crystal & space group & functional & result & experimental value \\
\hline
trigonal Y6MnGe2S14 & #143 & DFT (r2SCAN) & shear modulus 30.3 GPa; Young's modulus 78.6 GPa; Poisson ratio 0.30; density 4.03 g/cm³; hydrostatic bulk modulus 61.0 GPa; universal anisotropy index 2.3 & Y6MnGe2S14 (hexagonal, P63): density 4.11 g/cm³ (calculated from X-ray cell) \\
cubic WCr4Pt & #216 & DFT (r2SCAN) & interband ε2 (3 eV) 22; interband ε2 (5 eV) 15 & - \\
MgSn(CO3)2 & R-3 & DFT (r2SCAN) & electron mass (in the ab plane) 1.1 m_e; electron mass (along c) 6.3 m_e & - \\
orthorhombic AgAu6Sn & #38 & DFT (r2SCAN) & electrons per atom (filled shells, Sn 5p) 2.9; band centre from the Fermi level (filled shells, Sn 5p) -4.23 eV & - \\
monoclinic In3CrZr3S8 & #11 & DFT (r2SCAN) & mean Bader charge (In) 0.64 e; mean Bader charge (Cr) 1.40 e; mean Bader charge (Zr) 2.06 e; mean Bader charge (S) -1.18 e & - \\
RbInMo2O8 & Pnma & DFT (r2SCAN) & hole mass (along a) 3.7 m_e; hole mass (along b) 13 m_e; hole mass (along c) 21 m_e & - \\
Ca2MgIn3 & Fmmm & DFT (r2SCAN) & formation energy -0.47 eV/atom & - \\
monoclinic C4H16ClN8NpO6 & #15 & r²SCAN+rVV10 & electrons per atom (filled shells, Np 6d) 1.6; band centre from the valence band top (filled shells, Np 6d) -4.67 eV; electrons per atom (filled shells, Np 5f) 3.9; band centre from the valence band top (filled shells, Np 5f) -1.37 eV; electrons per atom (filled shells, C 2p) 1.6; band centre from the valence band top (filled shells, C 2p) -7.73 eV & - \\
monoclinic Au2ZnSb & #12 & DFT (r2SCAN) & quadrupole coupling size (Sb) 129 MHz; highest NQR line (Sb) 37.2 MHz & - \\
orthorhombic KPbPu2Cl8 & #47 & r²SCAN+rVV10 & net magnetic moment 0.92 μB/atom & - \\
orthorhombic Y2ScRhAl3Si2 & #38 & DFT (r2SCAN) & volume 18.5 Å³/atom & - \\
tetragonal Ni9Ga2Ge & #123 & DFT (r2SCAN) & resistivity times mean free path along worst axis 22.4 ×10⁻¹⁶ Ω m²; spin polarisation of current 7 % & - \\